DFT results

monoclinic (P21/c) Hf0.5Zr0.5O2 with Ge on 3.12% of the cation sites and Ce on 3.12% of the cation sites, stress-free, one quasi-random Hf15Zr15GeCeO64 cell | r2SCAN+rVV10 (remark: not checked against measurements) | Hill-averaged bulk modulus: 198 GPa | isotropic aggregate shear modulus, (GV + GR)/2: 87 GPa